Crystal  Space group  Functional  Result
As4 Ba3 Cu2 Zn2  P-3m1, no. 164  r2SCAN+rVV10  average Bader volume per Ba atom 26.5 Å³; average Bader volume per Cu atom 18.0 Å³; average Bader volume per Zn atom 16.3 Å³; average Bader volume per As atom 29.8 Å³
cubic γ-brass Cr5Al8  -  DFT-r2SCAN  average Bader volume per Cr atom 15.2 Å³; average Bader volume per Al atom 14.3 Å³
sphalerite (ZnS)  -  DFT-r2SCAN  average Bader volume per Zn atom 13.1 Å³; average Bader volume per S atom 26.0 Å³
Ag2 F2 S1 Sr2 Te1  P4mm, no. 99  DFT-r2SCAN  average Bader volume per Ag atom 19.6 Å³; average Bader volume per Sr atom 17.6 Å³; average Bader volume per Te atom 36.7 Å³; average Bader volume per S atom 26.6 Å³; average Bader volume per F atom 14.3 Å³